DFT results

PET-OMat-S (machine-learned potential) gives intermetallic MgIn2Hf3Ir6 [#71] a formation energy per atom of -0.71 eV per atom. DFT-PBEsol predicts that Pd3MoSe5 [R3] has a formation energy per atom of -0.13 eV per atom.